clean (-111)-oriented monoclinic ZrO2 surface, surface Zr atom (bonded to 6 O, and to F of the adsorbate; 1.1 Å below the adsorbate-free surface's top heavy atom) beside intact adsorbed XeF2, adsorbed at an areal density of 0.75/nm²
functional: PBEsol ΔSCF on r2SCAN+rVV10 geometries
remark: its lab check passed, but had no case like this; at best metastable, as a reacted form is lower; less sure for a transition metal in a compound
XPS chemical shift of Zr 3d5/2 from the substrate component: 0.29 eV